First-principles data

| formula | symmetry | system | method | remark | result |
|---|---|---|---|---|---|
| adsorbed C₂H₆ on alpha-quartz SiO₂(0001), 9.7 geminal SiOH/nm² | - | 0.70 intact molecules per nm² | r2SCAN+rVV10 | - | deformation energy of the substrate 0.00 eV; energy cost of distorting the adsorbate from its free geometry to its adsorbed geometry 0.00 eV; interaction energy between the deformed adsorbate and the deformed surface -0.23 eV; E_ads,nl (nonlocal dispersion part of the adsorption energy) -0.15 eV |
| parallel-oriented MoSe₂ bilayer during a lateral shift of its top layer from AbA BcB to AbA CaC stacking | - | anion sites in capitals, lowest plane first, at a biaxial strain of +2% | DFT (LDA) | not checked against measurements | 2D stiffness coefficient C11 of a single layer 107.0 N/m; 2D stiffness coefficient C12 of a single layer 23.5 N/m |
| interstitial molecular O₂ in low-density amorphous InGaZnO₄ (ρ = 5.53 g/cm³) | - | relative to O₂ in the gas phase, Fermi level at the CBM, averaged over positions next to voids | DD-PBE0 | a learned potential made the glass; not checked against measurements, and a related check on crystals missed; without dispersion | energy required to form the defect in charge state 0 0.46 eV; energy required to form the defect in charge state -1 -0.44 eV; energy required to form the defect in charge state -2 -1.12 eV |
| hydroxylated monoclinic HfO2(-111), with 2.3 terminal OH and 2.3 bridging OH per nm² | - | surface O atom (bonded to O and 3 Hf; 1.4 Å below the adsorbate-free surface's top heavy atom) beside reacted F2 (split into 2 × F (on Hf)), coverage 0.76 per nm² | r2SCAN ΔSCF on r2SCAN+rVV10 geometries | its lab check passed, but had no case like this; other products may be lower; less sure, as electrons probably drifted into a level that the hole pulls down | O 1s BE (vs. E_vac of the adsorbate-free surface, one-point calibration to experiment) 538.18 eV; O 1s binding energy shift relative to the substrate peak 2.97 eV; final-state contribution to the O 1s core-level shift relative to the substrate peak 0.67 eV |
| OH- and H-passivated Si(100)-2×1 (one of each per dimer, OH lining one side of the row and H the other) | - | C atom (in C7H6O; bonded to H, O and C, and to Si of the surface) of reacted benzaldehyde (inserted into a surface Si-Si bond), surface coverage 0.85 nm⁻² | PBEsol ΔSCF on r2SCAN+rVV10 geometries | its lab check passed, but had no case like this; other products may be lower | C 1s BE (vs. E_vac of the adsorbate-free surface, one-point calibration to experiment) 290.19 eV |
| extra bismuth atom in CH₂-bridged organosilicate glass (SiCOH) with a CH₂ bridge fraction of 0.25 | - | mean over the most stable site of each cell | HSE06 on r2SCAN geometries | not checked against measurements; the glass is a bond-switching model | transition level ε(+2/+1) measured from the VBM 1.01 eV; transition level ε(+1/0) measured from the VBM 2.48 eV; transition level ε(0/-1) measured from the VBM 4.91 eV |
| MoBr₂* + H* → MoBr* + HBr* on the Mo/N-terminated β-Mo₂N(001) surface | - | - | harmonic transition-state theory on r2SCAN+rVV10//rev-vdW-DF2 | the same calculation in rev-vdW-DF2 missed its lab check on barriers; the program warned about an electronic state; only an estimate, as no saddle converged | log10 of the forward reaction rate per site in s⁻¹ at unit coverages and 200 °C -14.8; log10 of the forward reaction rate per site in s⁻¹ at unit coverages and 300 °C -10.0; log10 of the forward reaction rate per site in s⁻¹ at unit coverages and 400 °C -6.6; common logarithm of the rate constant of the back reaction in s⁻¹ per site, at 300 °C and unit coverages 11.2 |
| transformation of CH₃C(O)OOH plus GeH(OH)(SiH₃)₂ into CH₃COOH plus Ge(OH)₂(SiH₃)₂ under aqueous conditions | - | 1 mol dm⁻³ in pure water, undissociated forms, no explicit solvent | LC-ωPBE-D3(BJ)/SMD//B3LYP-D4 | checked against only a few measurements | ΔG at 25 °C -377.2 kJ mol⁻¹ |
| the reaction RhH(PF3)4(g) + AlH3(N(CH3)3)(g) → RhAl(s) + N(CH3)3(g) + 4 PF3(g) + 2 H2(g) | - | - | r2SCAN+rVV10//rev-vdW-DF2 | this method missed its lab check, putting depositions too far uphill | reaction energy (electronic) 0.50 eV; ΔG_rxn (200 °C, each gas at 1 bar) -3.18 eV; ΔG_rxn (300 °C, each gas at 1 bar) -3.88 eV; ΔG_rxn (400 °C, each gas at 1 bar) -4.56 eV |
| W(110) (clean surface) | - | reaction HfCp(OMe)3 → Hf(OMe)3* + C5H5* (HfCp(OMe)3 = (cyclopentadienyl)trimethoxohafnium), 1.13 nm² surface unit cell | optB88-vdW//r2SCAN+rVV10 | not checked against measurements | ΔE, separated reactants → adsorbed products, annealed surface -3.40 eV |
| bare NiAl(110) | - | N atom (bonded to N and C, and to Al of the surface) of intact adsorbed benzotriazole, coverage 1.08 per nm² | r2SCAN+rVV10 | - | bond distance R(N–N) 1.33 Å; bonded N–C distance 1.37 Å; d(N–Al_surf) 2.01 Å; vertical distance above the highest heavy atom of the adsorbate-free surface 1.9 Å |
| Ti₅Si₃ | P6₃/mcm, #193 | interstitial oxygen (Oᵢ) diffusion, along [001], the fastest diffusion direction | r2SCAN+rVV10 + harmonic transition-state theory on rescaled r2SCAN geometries and vibrations | not checked against measurements | log10 of the diffusion coefficient in m²/s at 100 °C -42.5; log10 of the diffusion coefficient in m²/s at 400 °C -26.4; log10 of the diffusion coefficient in m²/s at 800 °C -19.0; apparent activation energy of the diffusion coefficient at 400 °C 2.67 eV; log₁₀ of the diffusivity prefactor in m²/s at 400 °C -6.5 |
| gas-phase dissociation SnMe3I⁺ → SnMe2I⁺ + CH3 | - | - | ωB97M-V//ωB97X-D3(BJ) | not checked against measurements | dissociation energy D_0 1.15 eV |
| amorphous InGaZnO_x (In/Ga/Zn molar ratio 2/1/1) | - | O atom (neighbours Zn at 1.98 Å (which has 4 O), In at 2.06 Å (5 O), In at 2.09 Å (6 O)), melt-quench model no. 2, without defects, 1 eV smearing, energy calibration from the experimental ZnO peak position | LAK with a full core hole on r2SCAN geometries | not checked against measurements; a learned potential made the glass | oxygen K-edge photoabsorption cross section at peak 1 of 2 0.87 Mb; O K-edge XAS intensity at the top of peak 2 of 2 (as a cross section) 0.75 Mb |
| atomic Cl adsorbed on fluorinated bixbyite In2O3(111), with 10.1 F per nm² | - | coverage of 0.56 nm⁻² | ωB97M-V//r2SCAN+rVV10 | not checked against measurements; distant slab atoms move, so it may depend on the cell's size; one of several forms of this termination | binding energy to the surface (negative if bound) -0.41 eV; adsorption energy with respect to 1/2 Cl₂(g) 0.84 eV |
| P-3m1 Pt2Al3(01-12) with one adsorbed C atom per cell | - | 151 Å² surface cell | DFT-r2SCAN | - | d(Al–C), mean over bonds between added atoms and substrate 1.92 Å; d(Pt–C), mean over bonds between added atoms and substrate 2.11 Å |